HfO2 (space group Pca21), N on O's site next to Sc on Hf's site, in its lowest form at each charge by DFT-r2SCAN (remark: its two charges lie on unlike sites or axes; not checked against measurements) → (2+/+) charge transition level above the VBM 1.00 eV, pressure derivative of the (+2/+1) level position above the valence-band maximum 4 meV/GPa, d(E_C − E_T)/dp, +2/+1 level 7 meV/GPa